{"compound": "α-cristobalite SiO2 (101) with silanol number α_OH = 4.9 nm⁻² (single silanols)", "system": "surface O atom (bonded to Si, and to Y of the adsorbate; accepting an H bond from O; 0.3 Å below the adsorbate-free surface's top heavy atom) beside the adsorbed product of the step O-H* + Y(MeCp)3 → O-Y(MeCp)2* + MeCpH, coverage 0.61 per nm²", "method": "r2SCAN+rVV10", "remark": "the product may have lower forms", "O-Si bond distance [Å]": 1.59, "r(O_surf–Y_ads) [Å]": 2.20, "r(H···A) as hydrogen-bond acceptor from O–H [Å]": 2.18}